Computed values

HfS$_{2}$-supported HfSSe layer (Se-Hf-S bottom to top) in the registry halfway between AbC AbC and AbC BcA, stacking listed bottom to top, anions in uppercase, layers strained to a common in-plane lattice constant by optB86b-vdW (remark: not checked against measurements) → change in electrostatic potential from the bottom vacuum to the top vacuum 10.7 mV
amorphous Ga-Zn mixed oxide with a molar Ga-to-Zn ratio of 1:1, Ga atom (bonded to 4 O; 3.15 Å from the defect) at an O vacancy (charge +2; the missing O was bonded to 1 Ga and 2 Zn; nearest metals Ga at 2.3 Å, Zn at 2.4 Å, Zn at 2.9 Å, Ga at 2.9 Å and Ga at 3.1 Å) by LAK on r2SCAN geometries (remark: such values missed their lab check; a learned potential made the glass) → quadrupole interaction constant C_Q of the ⁷¹Ga nucleus 7.6 MHz
4H-SiC in P63mc, Mg on Si's site next to interstitial C, on the quasi-cubic site of Si, net spin 0 μB at charge +2 and 1 μB at charge +1, in a metastable form at charge +1 by HSE (remark: the same atoms are lower as another defect; such values missed their lab check) → Franck–Condon energy E$_{FC}$ in final charge state +2, from the ground-state geometry of initial charge state +1 0.55 eV, dimensionless Huang–Rhys coupling constant S for the defect relaxing in charge state +2 from its charge +1 geometry 10, accepting-mode phonon energy ħΩ for charge state +2, along the +2/+1 configuration coordinate 49 meV, Franck–Condon energy E$_{FC}$ in final charge state +1, from the ground-state geometry of initial charge state +2 0.52 eV, dimensionless Huang–Rhys coupling constant S for the defect relaxing in charge state +1 from its charge +2 geometry 9.5, accepting-mode phonon energy ħΩ for charge state +1, along the +2/+1 configuration coordinate 49 meV
gaseous Ni(OH)(dmamp), name: (1-dimethylamino-2-methyl-2-propoxo)(hydroxo)nickel by ωB97M-V//ωB97X-D3(BJ) → ground-state 2S + 1 value 3
amorphous In-Ga-Zn oxide (In:Ga:Zn = 4:1:1), O atom (neighbours In at 2.14 Å (which has 5 O), In at 2.16 Å (5 O), In at 2.21 Å (5 O), In at 2.23 Å (6 O); 2.68 Å from the defect) at an O vacancy holding one H (charge +1; as H on metal; the missing O was bonded to 4 In; nearest metals In at 2.1 Å, In at 2.2 Å, In at 2.3 Å, In at 2.8 Å and In at 3.8 Å) by LAK on r2SCAN geometries (remark: such values missed their lab check; a learned potential made the glass) → electric quadrupole coupling constant C_Q of the O-17 nucleus -2.52 MHz, quadrupole asymmetry parameter η 0.48
perovskite SrTiO3 with 4 Ba for Sr in 8 formula units, one quasi-random cell, (110) film clamped to the lattice of SrRuO3, space group Ama2, pseudocubic axes a ≤ b, single domain at 0 K and fixed strain by LDA (remark: the same calculation in r2SCAN+rVV10 missed its lab check; functionals disagree over twofold along one direction; functionals give different space groups; for one orientation of the dopants; the cell is polar, so this may be a frozen ferroelectric's response; omits the quantum motion that keeps real SrTiO3 non-polar) → smallest eigenvalue of the static dielectric tensor 149, intermediate principal static dielectric constant 182, maximum principal static relative permittivity 288
Si-N cleavage by aqueous HF/H$_{3}$PO$_{4}$ in a Si(CH$_{3}$)$_{3}$-NHSiH$_{3}$ cluster representing SiCN, 3 additional explicit water molecules, 1 M preassociated etchant, direct pathway without adduct formation by B3LYP-D4/C-PCM (remark: this method missed its lab check; a lower path may exist; ωB97M-V's Si-N barriers are far below those from measured etch rates) → free-energy increase ΔG at 25 °C between the two states identified by ωB97M-V as setting the barrier 38.5 kJ/mol
aqueous cleavage of the Ge-O bond of GeH2(GeH3)-OH (a cluster model of germanium) by F⁻, plus 3 explicit H2O, etchant conc. 1 M, proceeding associatively by r2SCAN-D4/SMD//B3LYP-D4 (remark: this method missed its lab check; no saddle was found, so a constrained structure stands in for it; in ωB97M-V/SMD it lies below a neighboring minimum, so is no barrier from that side) → ΔG(isolated reactants → transition state 2) for cleavage of the Ge–O bond at 25 °C 76.2 kJ/mol
Ga3AlP4 in P-43m, Sc on Ga's site, an ordered alloy by DD-RSH-CAM → r$_{min}$(Sc–P), charge state q = 0 2.49 angstrom, displacement of Sc from the lattice site in charge state 0 0.02 angstrom
(110)-oriented silicon in which every top surface atom carries one F atom, etch step (*Si)(*SiF)2SiF + NH3(g) → (*Si)(*SiF)2Si(NH2) + HF(g) (NH3 replacing F), 1.25 nm² slab model by transition-state theory on RPBE//r2SCAN+rVV10 (remark: r2SCAN+rVV10 missed its lab check on barriers) → log10(r/s⁻¹) for barrier crossing per vacant site from the gas at 1 Torr and 25 °C -13.9, log10(r/s⁻¹) for barrier crossing per vacant site from the gas at 1 Torr and 250 °C -7.1, log10(r/s⁻¹) for barrier crossing per vacant site from the gas at 1 Torr and 600 °C -3.4
amorphous Ga-Zn mixed oxide with a molar Ga-to-Zn ratio of 1:5, Zn atom (bonded to 4 O at 1.93 to 2.07 Å), pristine, quenched model 6 by r²SCAN (remark: such values missed their lab check; a learned potential made the glass) → C_Q(⁶⁷Zn) 15.1 MHz, quadrupole asymmetry parameter η 0.58
a-Hf$_{2}$Si$_{2}$O$_{5}$N$_{2}$, one H2O molecule, lowest-energy site in one cell, centered 2.21 Å from the nearest atom of the pristine glass, shortest contact H–O 1.48 Å by r2SCAN on r2SCAN+rVV10 geometries (remark: not checked against measurements; a learned potential made the glass; for the intact gas, which may also react with the glass) → gas insertion energy E$_{ins}$ (w.r.t. the free gas, negative for binding) -1.10 eV
a-Y$_{2}$O$_{3}$, reaction Y-O + H2 → Y-H + H-O of one molecule with one Y-O bond, one bond chosen for a low-lying TS, d(Y–O) = 2.32 Å, ∠Y–O–Y = 96° and 131° from this bond, 6 O on the attacked Y, 3 Y on the leaving O by r2SCAN+rVV10 (remark: a learned potential made the glass) → calculated zone-centre energy gap of the cell prior to the molecule's arrival 4.20 eV, calculated reactant-state energy gap of the cell at the Gamma point (molecule alongside) 4.30 eV, calculated E$_{g}$ (Γ point, TS) 4.31 eV, calculated HOMO–LUMO gap of the product cell at Γ 4.23 eV
C_i near the SiO$_{2}$/4H-SiC(11-20) interface, 0.7 Å into the amorphous SiO2 from interface 2, bonded to 1 C + 1 O at charge +2, bonded to 1 C + 1 O + 1 Si at charge -2 by HSE (remark: one site in one model; one charge is only metastable; this method missed its lab check) → ε$_{vert}$(-2 → -1) − E$_{VBM}$ of 4H-SiC 3.54 eV, E$_{rel}$ (q: -2 → -1, after the vertical transition) 0.59 eV, mass-weighted distortion ΔQ (-1/-2) 1.6 amu^½ Å
amorphous 1:4:1 indium-gallium-zinc oxide, Ga atom (bonded to 4 O; 3.19 Å from the defect) at an O vacancy (charge 0; the missing O was bonded to 1 In and 3 Ga; nearest metals Ga at 1.5 Å, Ga at 2.0 Å, Ga at 2.4 Å, In at 2.5 Å and Ga at 3.2 Å) by r²SCAN (remark: not checked against measurements; a learned potential made the glass; with the core hole its sign may differ) → Ga 1s BE shift (initial state only) vs. mean Ga BE of the defect-free film -0.05 eV, initial-state Ga 1s core-level binding energy shift relative to the same atom in the defect-free structure 0.06 eV
Ni(CO)$_{4}$ adsorbed on the Al/Ni termination of NiAl(110) by rev-vdW-DF2 → smallest bond length between Ni of the adsorbate and Al of the surface 2.68 angstrom
gaseous W(CO)4(py), name: tetracarbonyl(pyridine)tungsten by ωB97M-V//ωB97X-D3(BJ) → tungsten 5d content of the orbital vacated by vertical electron removal 57 %, oxygen 2p content of the orbital vacated by vertical electron removal 22 %, carbon 2p content of the orbital vacated by vertical electron removal 16 %, r$_{rms}$ of the orbital vacated on vertical ionisation 1.9 angstrom
iridium dioxide in P4$_{2}$/mnm, I bound to the Ir vacancy by PBEsol on rescaled r2SCAN geometries (remark: not checked against measurements; the small cell strains the interstitial, raising its energy) → log₁₀ c$_{v}$ for 50% I trapping at 100 °C (c$_{v}$ in vacancies per host atom) -108.8, log₁₀ c$_{v}$ for 50% I trapping at 400 °C (c$_{v}$ in vacancies per host atom) -60.3, log₁₀ c$_{v}$ for 50% I trapping at 800 °C (c$_{v}$ in vacancies per host atom) -37.9
amorphous Ga-Zn mixed oxide with a molar Ga-to-Zn ratio of 5:1, O atom (bonded to 3 Ga; 2.96 Å from the defect) at interstitial H (charge -1; as H on metal; nearest metals Ga at 1.5 Å, Ga at 2.7 Å, Ga at 2.8 Å, Ga at 3.2 Å and Zn at 3.4 Å) by HSE06 on r2SCAN geometries (remark: such values missed their lab check; a learned potential made the glass; usually not the lowest form at this charge) → electric quadrupole coupling constant C_Q of the O-17 nucleus 6.43 MHz
reaction HfF* + H* → Hf* + HF* on Si-terminated HfSi(210) (axes b < c < a) by r2SCAN+rVV10//rev-vdW-DF2 (remark: this method puts whole depositions too far uphill) → reaction energy E$_{rxn}$, non-interacting separate adsorbates 2.46 eV
amorphous 3:2:1 indium-gallium-zinc oxide, O atom (bonded to 1 In, 1 Ga and 1 Zn at 1.84 to 2.13 Å), pristine, quenched model 4 by HSE06 on r2SCAN geometries (remark: such values missed their lab check; a learned potential made the glass) → electric quadrupole coupling constant C_Q of the O-17 nucleus 4.54 MHz
gaseous Fe(C6H6)(C4H6), name: (benzene)(butadiene)iron by binary-encounter-Bethe (BEB) theory on Hartree-Fock orbitals with an ωB97M-V threshold (remark: not checked against measurements; its ionization threshold is unsure) → total electron ionization (EI) cross-section maximum 27.4 Å², electron kinetic energy at the ionisation cross-section peak (E$_{peak}$) 78 eV
clean amorphous InGaZnO$_{4}$ surface, one impact of a neutral 35 eV Ar atom, incidence angle 0° from the normal, aiming point displaced 0.1 Å from the centre of the widest gap between the outermost atoms, closest approach of the incident line 1.13 Å to O 1.8 Å down and 1.83 Å to Zn 2.4 Å down from the top, substrate temperature 0 K by r2SCAN+rVV10 on r2SCAN geometries (remark: not checked against measurements; one trajectory, not a mean; a learned potential made the glass) → permanent energy change of the relaxed substrate and any sputtered or scattered species at rest, referenced to the unbombarded substrate and free projectile 3.21 eV
diffusion of the pair of substitutional Sn and a vacancy on Si sites along the coincidence interface of tetragonal MoSi2(110) with Ti-terminated TiN(111), domain-matched at 4:9 surface unit cells, 0.1° twist, TiN carrying strains of 0.9% and 0.6% by r²SCAN (remark: this method missed its lab check; an idealized interface; may be too low, as the bulk's cell is small) → migration barrier in the easiest direction minus the bulk's, plus the segregation energy -0.02 eV